Computed values

Compound	Symmetry	System	Functional	Remark	Isotropic ⁶⁹Ga hyperfine coupling a [MHz]	Axial ⁶⁹Ga hyperfine coupling b (A∥ = a + 2b) [MHz]
wurtzite GaN	P63mc	Fe on Ga's site next to interstitial F, charge -1, spin 5/2, about Cs symmetry, nucleus: Ga with 4 N at 1.91 to 1.95 Å, 3.2 Å from the atom with the most spin, mean of 2 alike	hybrid DFT (HSE06)	the isotropic part lacks core polarization	3.81	0.77